{"formula": "monoclinic ZrO₂", "case": "La atom occupying a Zr lattice site (La_Zr), charge 0, spin 1/2, about C1 symmetry, nucleus: Zr with 7 O at 2.03 to 2.33 Å, 3.93 Å from the atom with the most spin", "xc": "HSE06", "remark": "a lower, rearranged state exists; the isotropic part is numerically unsure by about 3 MHz; the isotropic part lacks core polarization", "isotropic ⁹¹Zr hyperfine coupling a [MHz]": -6.15}